Calculations on maldonite (BiAu2) (pressure: 6 GPa) with PBEsol yield a calculated bandgap of 0.00 eV. Experiment gives BiAu2 (Fd-3m) at ambient pressure a band gap of 0 eV (a metal, no gap).